Computed values

FrLi₂As (No. 59); r2SCAN+D3(BJ)+SOC (remark: doubtful); hole mass (harmonic mean over directions): 0.433 m_e